DFT results

r2SCAN run on SmPO4 in P6222 (remark: without LO-TO splitting) finished: ω_max(Γ) = 1115 cm⁻¹
r2SCAN run on Rb2MgSiO4 in I-4, no. 82 (remark: without LO-TO splitting) finished: ω_max(Γ) = 922 cm⁻¹
r2SCAN+rVV10 run on NaCaSb in P63/mmc, no. 194 (remark: without LO-TO splitting) finished: ω_max(Γ) = 205 cm⁻¹
HSE06 run on KF3 in R-3m (remark: without LO-TO splitting) finished: ω_max(Γ) = 507 cm⁻¹
r2SCAN run on TaSbO4 in Pna21, no. 33 (remark: without LO-TO splitting) finished: ω_max(Γ) = 926 cm⁻¹
r2SCAN run on Sr2OF2 in P3m1, no. 156 (remark: without LO-TO splitting) finished: ω_max(Γ) = 333 cm⁻¹
r2SCAN+rVV10 run on LiScS2 in P-3m1, no. 164 (remark: without LO-TO splitting) finished: ω_max(Γ) = 430 cm⁻¹
r2SCAN+rVV10 run on LaBr4O2(ClO2) in P-1, no. 2 (remark: without LO-TO splitting) finished: ω_max(Γ) = 835 cm⁻¹
r2SCAN+rVV10 run on Ti(SeO3)(SeO4) in P3, no. 143 (remark: without LO-TO splitting) finished: ω_max(Γ) = 976 cm⁻¹
r2SCAN run on Ra2MgF6 in P-3m1 (remark: without LO-TO splitting) finished: ω_max(Γ) = 437 cm⁻¹
r2SCAN+rVV10 run on KICl2 in P4/mmm, no. 123 (remark: without LO-TO splitting) finished: ω_max(Γ) = 280 cm⁻¹
r2SCAN run on NaInO2 in R-3m (remark: without LO-TO splitting) finished: ω_max(Γ) = 493 cm⁻¹
r2SCAN run on RaSrHf2O6 in Cmcm, no. 63 (remark: without LO-TO splitting) finished: ω_max(Γ) = 814 cm⁻¹
r2SCAN run on BaS2O7 in C2, no. 5 (remark: without LO-TO splitting) finished: ω_max(Γ) = 1309 cm⁻¹
r2SCAN run on delafossite CuScO2 in R-3m, no. 166 (remark: without LO-TO splitting) finished: ω_max(Γ) = 700 cm⁻¹
r2SCAN+rVV10 run on TlIClF in P21/m (remark: without LO-TO splitting) finished: ω_max(Γ) = 339 cm⁻¹